First-principles data

Ag2TeS [Cm] / r2SCAN+rVV10 / distance between the nearest silver and sulfur atoms 2.43 Å / distance between the nearest tellurium and sulfur atoms 2.48 Å
RaVF6 [C2/m] / r2SCAN+U / distance between the nearest vanadium and fluorine atoms 1.84 Å / distance between the nearest radium and fluorine atoms 2.84 Å
ZnCo8Hf3 [R3m] / DFT-r2SCAN / shortest Co–Co bond length 2.40 Å / distance between the nearest hafnium and cobalt atoms 2.73 Å / distance between the nearest cobalt and zinc atoms 2.76 Å
Nb2CrCa2O8 [P-1] / r2SCAN+U / distance between the nearest niobium and oxygen atoms 1.83 Å / distance between the nearest chromium and oxygen atoms 2.00 Å / distance between the nearest calcium and oxygen atoms 2.23 Å
CaSr4Ba15 [P4/mmm] / DFT-r2SCAN / shortest Ba–Ba bond length 4.26 Å / distance between the nearest barium and calcium atoms 4.26 Å / distance between the nearest barium and strontium atoms 4.32 Å
CsPdP2O7 [C2] / DFT-r2SCAN / distance between the nearest phosphorus and oxygen atoms 1.51 Å / distance between the nearest palladium and oxygen atoms 2.02 Å / distance between the nearest cesium and oxygen atoms 3.14 Å
Al2ZnPt8 [C2/m] / DFT-r2SCAN / distance between the nearest platinum and aluminum atoms 2.53 Å / distance between the nearest platinum and zinc atoms 2.57 Å
VInKCl6 [P-31c] / r2SCAN+U+rVV10 / distance between the nearest vanadium and chlorine atoms 2.49 Å / distance between the nearest indium and chlorine atoms 2.53 Å / distance between the nearest potassium and chlorine atoms 3.07 Å
YHf2Sn [Cmcm] / DFT-r2SCAN / shortest Hf–Hf bond length 3.04 Å / distance between the nearest hafnium and tin atoms 3.14 Å / distance between the nearest yttrium and tin atoms 3.16 Å
AlZnAuCu [F-43m] / DFT-r2SCAN / distance between the nearest gold and zinc atoms 2.65 Å / distance between the nearest copper and aluminum atoms 2.65 Å / distance between the nearest copper and zinc atoms 2.65 Å
Al2ZnMg6 [P-62m] / DFT-r2SCAN / distance between the nearest magnesium and zinc atoms 2.76 Å / distance between the nearest magnesium and aluminum atoms 2.91 Å
Al3Cu2Pd [P4/mmm] / DFT-r2SCAN / distance between the nearest copper and aluminum atoms 2.56 Å / distance between the nearest palladium and aluminum atoms 2.62 Å
Al3Y2 [Fdd2] / DFT-r2SCAN / shortest Al–Al bond length 2.67 Å / distance between the nearest yttrium and aluminum atoms 3.07 Å
TaBa5N5 [Pbcm] / DFT-r2SCAN / distance between the nearest tantalum and nitrogen atoms 1.95 Å / distance between the nearest barium and nitrogen atoms 2.55 Å
InCaRb2Br5 [Cmc2_1] / r2SCAN+rVV10 / distance between the nearest calcium and bromine atoms 2.82 Å / distance between the nearest indium and bromine atoms 3.03 Å / distance between the nearest rubidium and bromine atoms 3.32 Å
VAgNa4Cl8 [Cmmm] / r2SCAN+U+rVV10 / distance between the nearest vanadium and chlorine atoms 2.39 Å / distance between the nearest silver and chlorine atoms 2.61 Å / distance between the nearest sodium and chlorine atoms 2.74 Å
MnAs2Se4 [C2/m] / r2SCAN+rVV10 / distance between the nearest arsenic and selenium atoms 2.41 Å / distance between the nearest manganese and selenium atoms 2.64 Å
CoMnTeO6 [P42nm] / r2SCAN+U / distance between the nearest manganese and oxygen atoms 1.91 Å / distance between the nearest tellurium and oxygen atoms 1.93 Å / distance between the nearest cobalt and oxygen atoms 2.02 Å
Rh5Pd2Pt5 [C2/m] / DFT-r2SCAN / distance between the nearest palladium and platinum atoms 2.72 Å / distance between the nearest rhodium and platinum atoms 2.73 Å
Au4PdZr [C2/m] / DFT-r2SCAN / shortest Au–Au bond length 2.82 Å / distance between the nearest zirconium and palladium atoms 2.82 Å
LaAsS [I4/mmm] / DFT-r2SCAN / shortest As–As bond length 2.82 Å / distance between the nearest lanthanum and sulfur atoms 2.92 Å
ZrCrRuAl [F-43m] / DFT-r2SCAN / distance between the nearest chromium and aluminum atoms 2.73 Å / distance between the nearest zirconium and chromium atoms 2.73 Å / distance between the nearest zirconium and ruthenium atoms 2.73 Å
FePaSi2 [Pnma] / DFT-r2SCAN / distance between the nearest iron and silicon atoms 2.28 Å / distance between the nearest protactinium and iron atoms 2.91 Å
Zn8Pd3Ba3 [Immm] / DFT-r2SCAN / distance between the nearest palladium and zinc atoms 2.57 Å / distance between the nearest barium and palladium atoms 3.22 Å / distance between the nearest barium and zinc atoms 3.33 Å
Al2Pd2Ti3 [R-3m] / DFT-r2SCAN / distance between the nearest palladium and aluminum atoms 2.64 Å / distance between the nearest titanium and palladium atoms 2.64 Å
In2TlNaCl4 [P2/m] / r2SCAN+rVV10 / distance between the nearest sodium and chlorine atoms 2.87 Å / distance between the nearest indium and chlorine atoms 3.08 Å / distance between the nearest thallium and chlorine atoms 3.10 Å
MoSb4O12 [I4/mmm] / r2SCAN+U / distance between the nearest antimony and oxygen atoms 1.93 Å / distance between the nearest molybdenum and oxygen atoms 2.19 Å
YZnAsO [P4/nmm] / DFT-r2SCAN / distance between the nearest yttrium and oxygen atoms 2.25 Å / distance between the nearest zinc and arsenic atoms 2.54 Å
AlZnAuAg [F-43m] / DFT-r2SCAN / distance between the nearest silver and aluminum atoms 2.73 Å / distance between the nearest silver and zinc atoms 2.73 Å / distance between the nearest gold and zinc atoms 2.73 Å
Zr9Ni11 [I4/m] / DFT-r2SCAN / distance between the nearest zirconium and nickel atoms 2.61 Å
IrAu2Sn4 [C2/m] / DFT-r2SCAN / distance between the nearest iridium and tin atoms 2.67 Å / distance between the nearest gold and tin atoms 2.76 Å
C8H5ClN2O [P2_1/c] / r2SCAN+rVV10 / distance between the nearest hydrogen and nitrogen atoms 1.04 Å / distance between the nearest carbon and hydrogen atoms 1.08 Å / distance between the nearest carbon and oxygen atoms 1.24 Å / distance between the nearest carbon and nitrogen atoms 1.29 Å / shortest C–C bond length 1.38 Å / distance between the nearest carbon and chlorine atoms 1.73 Å